DFT results

Be1 S23 Zn23 in P1, #1 by DFT (LDA) -> shear modulus 35 GPa, Young's modulus 90 GPa
La2 O12 Ta1 W1 Y3 in C2, #5 by DFT (r2SCAN) -> shear modulus 69 GPa, Young's modulus 180 GPa
Al3 V1 Zr2 in P4/mmm, #123 by DFT (r2SCAN) -> shear modulus 54 GPa, Young's modulus 139 GPa
O4 Pd1 Zn2 in P4_122, #91 by DFT (r2SCAN) -> shear modulus 60 GPa, Young's modulus 163 GPa
Li2Bi4I in R-3m by r2SCAN+rVV10 -> shear modulus 10 GPa, Young's modulus 26 GPa
gamma-brass Ir2Zn11 by DFT (r2SCAN) -> shear modulus 54 GPa, Young's modulus 143 GPa
Cu2 Ni3 Sc1 in P6_3mc, #186 by DFT (r2SCAN) -> shear modulus 61 GPa, Young's modulus 162 GPa
Ni3CuN in Pm-3m by DFT (r2SCAN) -> shear modulus 81 GPa, Young's modulus 216 GPa
Bi1 O2 Y2 in I4/mmm, #139 by DFT (r2SCAN) -> shear modulus 37 GPa
TaNb11Si11B in Amm2 by DFT (PBEsol) -> shear modulus 105 GPa, Young's modulus 269 GPa
S4 Sb3 Ti2 in P-1, #2 by r2SCAN+D4 -> shear modulus 15 GPa, Young's modulus 39 GPa
B1 W2 in I4/mcm, #140 by DFT (r2SCAN) -> shear modulus 168 GPa, Young's modulus 435 GPa